amorphous InGaZnO4 of low density (5.24 g/cm³), Ga atom (bonded to 5 O; 2.17 Å from the defect) at an O vacancy (charge 0; the missing O was bonded to 2 In and 1 Ga; nearest metals In at 1.7 Å, In at 1.8 Å, Ga at 2.2 Å, Ga at 2.9 Å and In at 3.4 Å) / LAK on r²SCAN geometries (remark: such values missed their lab check; a learned potential made the glass) / quadrupole coupling C_Q of ⁷¹Ga: 11.0 MHz